Simulation summary

We ran r2SCAN on orthorhombic AgCu$_2$PS$_4$ [Pmn2$_1$] (+0.8% uniaxial deformation along [010]) and found that its energy relative to the unstrained cell is 0.267 meV/atom and its uniaxial stress, positive in tension is 0.592 GPa.
We ran r2SCAN on triclinic Hg$_2$SiGePAs$_3$ [P1] (remark: doubtful: the gap is so narrow that the bands may be crossed or inverted) and found that its calculated smallest direct gap is 0.057 eV.